| crystal | symmetry | system | functional | result | experimental value |
|---|---|---|---|---|---|
| NbBiPb₂O₆ | I4/m, no. 87 | - | SevenNet-l3i5 (machine-learned potential) | lowest q = 0 optical phonon frequency ν_opt (minus sign if imaginary) -122.7 1/cm | - |
| MoSe₂ | - | sheet, under an in-plane biaxial strain of -1% | GFN1-xTB (tight binding) | lowest q = 0 optical phonon frequency ν_opt (minus sign if imaginary) 142.2 1/cm | - |
| AlInN₂ | Pmc2₁, no. 26 | - | PET-OMat-S (machine-learned potential) | lowest q = 0 optical phonon frequency ν_opt (minus sign if imaginary) 94.44 1/cm | - |
| Au₂AgPt | P2/m, no. 10 | - | EAM (force field) | lowest q = 0 optical phonon frequency ν_opt (minus sign if imaginary) 31.85 1/cm | - |
| AlCu | P4/mmm | +2% biaxial strain in the (110) plane, other dimensions held | GGA-PBE | lowest q = 0 optical phonon frequency ν_opt (minus sign if imaginary) 192.6 1/cm | - |
| Sn₂In₃AuAg₂ | Pm, no. 6 | - | SevenNet-l3i5 (machine-learned potential) | lowest q = 0 optical phonon frequency ν_opt (minus sign if imaginary) 30.36 1/cm | - |
| GaInHgTe₄ | I-4, no. 82 | under biaxial strain of +2.25% in the (001) plane | r²SCAN | lowest q = 0 optical phonon frequency ν_opt (minus sign if imaginary) 38.52 1/cm | - |
| wurtzite CdSe | P6₃mc, no. 186 | -1% uniaxial deformation along [0001] | PBEsol+D3(BJ) | lowest q = 0 optical phonon frequency ν_opt (minus sign if imaginary) 20.61 1/cm | - |
| YGaN2 | P-4m2 | on the lattice of ScGaN2 | SevenNet-l3i5 (machine-learned potential) | lowest q = 0 optical phonon frequency ν_opt (minus sign if imaginary) 145.6 1/cm | - |
| MoSSe | P-6m2, no. 187 | +6.75% shear, axes [11-20] and [1-100] | r2SCAN+rVV10 | lowest q = 0 optical phonon frequency ν_opt (minus sign if imaginary) 26.17 1/cm | - |
| PdCo₅ | P-3m1, no. 164 | - | MACE-MPA-0 (machine-learned potential) | lowest q = 0 optical phonon frequency ν_opt (minus sign if imaginary) 33.22 1/cm | - |
| C40 CrSi₂ | P6₂22, no. 180 | P = 4.5 GPa | r²SCAN | lowest q = 0 optical phonon frequency ν_opt (minus sign if imaginary) 212.8 1/cm | - |
| CrCl3 | - | sheet, +2% biaxial strain in its plane | GGA-PBEsol | lowest q = 0 optical phonon frequency ν_opt (minus sign if imaginary) 103.0 1/cm | - |
| PbCu₂MgTe₄ | I-4, no. 82 | - | PET-MAD-S 1.6 (machine-learned potential) | lowest q = 0 optical phonon frequency ν_opt (minus sign if imaginary) 47.79 1/cm | - |
| Sr2BiNbO6 | Pmm2 | - | SevenNet-l3i5 (machine-learned potential) | lowest q = 0 optical phonon frequency ν_opt (minus sign if imaginary) -89.74 1/cm | - |
| VSiC₂ | P3m1, no. 156 | - | PET-MAD-S 1.6 (machine-learned potential) | lowest q = 0 optical phonon frequency ν_opt (minus sign if imaginary) 129.4 1/cm | - |
| Ta₂O₅ | Cmmm, no. 65 | under biaxial strain of -1% in the (100) plane | GGA-PBEsol | lowest q = 0 optical phonon frequency ν_opt (minus sign if imaginary) -76.62 1/cm; direction-averaged optical dielectric constant 5.450; long-wavelength refractive index n∞ averaged over polarisation directions 2.334 | unstrained Ta2O5 (phase not stated): electronic permittivity 4.84 (from refractive index squared), refractive index 2.24 (single crystal, at 514.5 nm) |
| Pb4ZnS4Se | Cm | - | PET-OMat-S (machine-learned potential) | lowest q = 0 optical phonon frequency ν_opt (minus sign if imaginary) 31.59 1/cm | - |
| Li₄NH | I4₁/a, no. 88 | - | GGA-PBEsol | lowest q = 0 optical phonon frequency ν_opt (minus sign if imaginary) 174.1 1/cm; direction-averaged optical dielectric constant 5.324; long-wavelength refractive index n∞ averaged over polarisation directions 2.307; birefringence Δn (ne − no) -0.142 | - |
| antiperovskite SnSc₃C | - | - | r²SCAN | lowest q = 0 optical phonon frequency ν_opt (minus sign if imaginary) 144.0 1/cm | - |
| Nb₃Ti₂N₅ | C2/m, no. 12 | - | PET-MAD-S 1.6 (machine-learned potential) | lowest q = 0 optical phonon frequency ν_opt (minus sign if imaginary) 80.02 1/cm | - |
| α-Ti | P6₃/mmc, no. 194 | - | EAM (force field) | lowest q = 0 optical phonon frequency ν_opt (minus sign if imaginary) 119.3 1/cm | - |
| Sn₂NiCoPd₂Si₂ | Pm, no. 6 | - | MACE-MPA-0 (machine-learned potential) | lowest q = 0 optical phonon frequency ν_opt (minus sign if imaginary) 71.23 1/cm | - |
| CuAu-ordered InGaSb2 | P-4m2 | -1.2% uniaxial strain along [100] | GGA-PBE | lowest q = 0 optical phonon frequency ν_opt (minus sign if imaginary) 41.21 1/cm | - |
| AlIn₃Sc₂N₆ | Pm, no. 6 | - | SevenNet-l3i5 (machine-learned potential) | lowest q = 0 optical phonon frequency ν_opt (minus sign if imaginary) 95.20 1/cm | - |
| Au₃Ni₅ | I4/mmm, no. 139 | - | SevenNet-0 (machine-learned potential) | lowest q = 0 optical phonon frequency ν_opt (minus sign if imaginary) -50.10 1/cm | - |
| TiBaSb₂ | I4/mmm, no. 139 | - | SevenNet-l3i5 (machine-learned potential) | lowest q = 0 optical phonon frequency ν_opt (minus sign if imaginary) -64.03 1/cm | - |
| SiGe | Pmna, no. 53 | - | GGA-PBE | lowest q = 0 optical phonon frequency ν_opt (minus sign if imaginary) 72.56 1/cm | - |
| Co₃FeLa₄Si₄ | I-42m, no. 121 | - | SevenNet-l3i5 (machine-learned potential) | lowest q = 0 optical phonon frequency ν_opt (minus sign if imaginary) 77.98 1/cm | - |
| LiAgH2 | R-3m | - | LDA | lowest q = 0 optical phonon frequency ν_opt (minus sign if imaginary) -391.1 1/cm | - |
| GaInSSe | P-6m2, no. 187 | +1.5% equibiaxial strain in (0001), other strain components zero | PET-OMAD-S+D3(BJ) (machine-learned potential) | lowest q = 0 optical phonon frequency ν_opt (minus sign if imaginary) 23.37 1/cm | - |
| ScYOsMg | F-43m | - | GGA-PBEsol | lowest q = 0 optical phonon frequency ν_opt (minus sign if imaginary) 104.9 1/cm | - |